{"formula": "AgAl3As2Se2", "sg": "P-4m2", "xc": "r²SCAN", "elastic constant (C11) [GPa]": 118, "elastic constant (C12) [GPa]": 28.4, "elastic constant (C13) [GPa]": 51.8, "elastic constant (C33) [GPa]": 95.3, "elastic constant (C44) [GPa]": 28.2, "elastic constant (C66) [GPa]": 19.0}
{"formula": "ReP3", "sg": "Pnma", "xc": "r²SCAN shifted to the HSE06 gap", "refractive index at 589 nm (along a)": 3.89, "refractive index at 589 nm (along b)": 4.61, "refractive index at 589 nm (along c)": 4.25}
{"formula": "Nd5O4(TeO3)2Cl3", "sg": "C2/m", "xc": "r²SCAN shifted to the HSE06 gap", "remark": "4f levels left out", "onset of direct absorption at 1 per μm [eV]": 5.14, "calculated onset above band gap [eV]": 0.36, "onset of direct absorption at 10 per μm [eV]": 5.76, "direct absorption at 589 nm [per μm]": 0.00, "efficiency of an ideal solar cell 0.5 μm thick by direct absorption [%]": 0.0}
{"formula": "gadolinia", "sg": "R-3c", "xc": "r²SCAN", "mean Bader basin volume (Gd) [Å³]": 15.2, "mean Bader basin volume (O) [Å³]": 15.4}
{"formula": "Ni2CuSn", "sg": "Pmmn", "xc": "r²SCAN", "states at the Fermi level per eV per atom of its element (Ni 3d)": 0.63, "states at the Fermi level per eV per atom of its element (Cu 3d)": 0.12, "states at the Fermi level per eV per atom of its element (Sn 5s)": 0.053, "states at the Fermi level per eV per atom of its element (Sn 5p)": 0.38}
{"formula": "Sr2AlRhO6", "sg": "Fm-3m", "xc": "r²SCAN", "formation energy [eV/atom]": -2.42}
{"formula": "Cs2BiTe3", "sg": "Cmcm", "xc": "r²SCAN+rVV10", "daylight through a 10 nm film [%]": 69, "width of hyperbolic range [eV]": 0.73, "mean interband ε2 from 800 to 2500 nm": 2.1}
{"formula": "La2Pd3Zn2", "sg": "C2/m", "xc": "r²SCAN", "states at the Fermi level per eV per atom of its element (La 5d)": 1.04, "states at the Fermi level per eV per atom of its element (La 4f)": 0.097, "states at the Fermi level per eV per atom of its element (Pd 4d)": 0.18, "states at the Fermi level per eV per atom of its element (Zn 3d)": 0.010}
{"formula": "W2CoRh", "sg": "P4/mmm", "xc": "r²SCAN", "formation energy [eV/atom]": 0.00}
{"formula": "Ca3Pd2Al3", "sg": "Pnma", "xc": "r²SCAN", "resistivity times mean free path along worst axis [×10⁻¹⁶ Ω m²]": 40.5}
{"formula": "LaRu2GaC", "sg": "Cmcm", "xc": "r²SCAN", "formation energy [eV/atom]": -0.42}
{"formula": "Ba5P3H", "sg": "P63/mcm", "xc": "r²SCAN+rVV10", "calculated band gap [eV]": 0.98}